DFT results

formula & space group & functional & remark & result \\
\hline
K2CeCl6 & C2/m, no. 12 & r2SCAN+rVV10 & has imaginary modes & most imaginary phonon frequency -43 1/cm; maximum phonon frequency 316 1/cm; highest long-wavelength LO phonon frequency ωLO 316 1/cm \\
LaAl12O19 & P6_3mc, no. 186 & r²SCAN & has imaginary modes & most imaginary phonon frequency -406 1/cm \\
iron(II) bromide & C2/m, no. 12 & r2SCAN+U+rVV10 & has imaginary modes & most imaginary phonon frequency -148 1/cm; maximum phonon frequency 239 1/cm; highest long-wavelength LO phonon frequency ωLO 237 1/cm \\
C40 WAl2 & - & r²SCAN & has imaginary modes & most imaginary phonon frequency -116 1/cm; maximum phonon frequency 412 1/cm \\
Co2Ta9S6 & P-62m, no. 189 & r²SCAN & has imaginary modes & most imaginary phonon frequency -12 1/cm; maximum phonon frequency 430 1/cm \\
Te3Se4 & C2/m, no. 12 & r2SCAN+rVV10 & has imaginary modes & most imaginary phonon frequency -85 1/cm; maximum phonon frequency 214 1/cm \\
vacancy-ordered double perovskite rubidium hexaiodoplatinate & - & r2SCAN+rVV10 & has imaginary modes & most imaginary phonon frequency -16 1/cm; maximum phonon frequency 184 1/cm; highest long-wavelength LO phonon frequency ωLO 184 1/cm \\
Ca3NbO6 & R-3, no. 148 & r²SCAN & has imaginary modes & most imaginary phonon frequency -115 1/cm \\
strontium nickel niobate & P-3m1, no. 164 & r2SCAN+U & has imaginary modes & most imaginary phonon frequency -131 1/cm; maximum phonon frequency 861 1/cm \\
MnSbF4 & I41/amd & r2SCAN+U & has imaginary modes & most imaginary phonon frequency -36 1/cm \\
Sr2CaTi3O9 & P4/mmm, no. 123 & r²SCAN & has imaginary modes & most imaginary phonon frequency -145 1/cm; maximum phonon frequency 868 1/cm; highest long-wavelength LO phonon frequency ωLO 849 1/cm \\
SrAgIrF6 & P-31c, no. 163 & r²SCAN & has imaginary modes & most imaginary phonon frequency -48 1/cm; maximum phonon frequency 542 1/cm; highest long-wavelength LO phonon frequency ωLO 542 1/cm \\
sodium antimony disulfide & C2/m, no. 12 & r²SCAN & has imaginary modes & most imaginary phonon frequency -166 1/cm; maximum phonon frequency 357 1/cm; highest long-wavelength LO phonon frequency ωLO 354 1/cm \\
Ba2Sn2S5 & C2/m, no. 12 & r2SCAN+rVV10 & has imaginary modes & most imaginary phonon frequency -198 1/cm \\
Sr4MnSn3O12 & Im-3m & r2SCAN+U & has imaginary modes & most imaginary phonon frequency -147 1/cm; maximum phonon frequency 857 1/cm \\
Ag4HfF10 & I4/m & r²SCAN & has imaginary modes & most imaginary phonon frequency -128 1/cm \\
Eu2Si5N8 & Pmn2_1, no. 31 & r²SCAN & has imaginary modes & most imaginary phonon frequency -19 1/cm; maximum phonon frequency 1156 1/cm; highest long-wavelength LO phonon frequency ωLO 1156 1/cm \\
Sr3In2O6 & I4/mmm, no. 139 & r²SCAN & has imaginary modes & most imaginary phonon frequency -108 1/cm; maximum phonon frequency 711 1/cm; highest long-wavelength LO phonon frequency ωLO 680 1/cm \\
BaHfV2O8 & P-3m1, no. 164 & r²SCAN & has imaginary modes & most imaginary phonon frequency -39 1/cm; maximum phonon frequency 1015 1/cm \\
Sr3Sc2O6 & I4/mmm, no. 139 & r²SCAN & has imaginary modes & most imaginary phonon frequency -70 1/cm; maximum phonon frequency 732 1/cm; highest long-wavelength LO phonon frequency ωLO 732 1/cm \\
CaV2O6 & C222 & r²SCAN & has imaginary modes & most imaginary phonon frequency -17 1/cm; maximum phonon frequency 1040 1/cm; highest long-wavelength LO phonon frequency ωLO 1040 1/cm \\
BaSrCuS3 & Cmcm, no. 63 & r2SCAN+rVV10 & has imaginary modes & most imaginary phonon frequency -39 1/cm; maximum phonon frequency 279 1/cm \\
double perovskite Cs2NaCeCl6 & - & r2SCAN+U & has imaginary modes & most imaginary phonon frequency -24 1/cm; maximum phonon frequency 283 1/cm; highest long-wavelength LO phonon frequency ωLO 280 1/cm \\
FrTiVF6 & Imma, no. 74 & r2SCAN+U & has imaginary modes & most imaginary phonon frequency -66 1/cm; maximum phonon frequency 597 1/cm; highest long-wavelength LO phonon frequency ωLO 597 1/cm \\
SrYGaS4 & P2_1/m, no. 11 & r²SCAN & has imaginary modes & most imaginary phonon frequency -82 1/cm; maximum phonon frequency 423 1/cm; highest long-wavelength LO phonon frequency ωLO 423 1/cm \\
LaYO3 & Imma & r²SCAN & has imaginary modes & most imaginary phonon frequency -104 1/cm; maximum phonon frequency 652 1/cm \\
CuSnAsS4 & Imma, no. 74 & r²SCAN & has imaginary modes & most imaginary phonon frequency -75 1/cm; maximum phonon frequency 358 1/cm \\
SrMn(CO3)2 & R-3, no. 148 & r2SCAN+U & has imaginary modes & most imaginary phonon frequency -35 1/cm; maximum phonon frequency 1548 1/cm; highest long-wavelength LO phonon frequency ωLO 1548 1/cm \\
BaMnS2 & P4/nmm, no. 129 & r2SCAN+rVV10 & has imaginary modes & most imaginary phonon frequency -18 1/cm; maximum phonon frequency 364 1/cm; highest long-wavelength LO phonon frequency ωLO 363 1/cm \\
MgScInTe3 & Cmcm & r2SCAN+rVV10 & has imaginary modes & most imaginary phonon frequency -15 1/cm; maximum phonon frequency 308 1/cm; highest long-wavelength LO phonon frequency ωLO 307 1/cm \\
calcium hexafluorozirconate & Cmme, no. 67 & r²SCAN & has imaginary modes & most imaginary phonon frequency -37 1/cm; maximum phonon frequency 645 1/cm; highest long-wavelength LO phonon frequency ωLO 645 1/cm \\
BaTeSe & Imm2, no. 44 & r2SCAN+rVV10 & has imaginary modes & most imaginary phonon frequency -41 1/cm; maximum phonon frequency 184 1/cm \\